Simulation summary

We ran PBEsol on a random distribution of Ge on the Rh sublattice of cubic Rh (space group Fm-3m, No. 225) (N_defects/N_sites = 2.9/100) and found that its typical distance from Ge to the nearest Ge is 4.17 Å, its typical distance from Ge to the nearest Rh is 2.64 Å and its typical distance from Rh to the nearest Rh is 2.66 Å.